Mn substituting for Al at the (211) twin boundary in θ-CuAl$_{2}$, solute on the Al site 1.1 Å away from the interface plane, boundary area of 0.74 nm² per solute atom by DFT-r2SCAN (remark: not checked against measurements) => energy of the segregated solute minus that of the solute on a substitutional site in bulk CuAl$_{2}$ -0.42 eV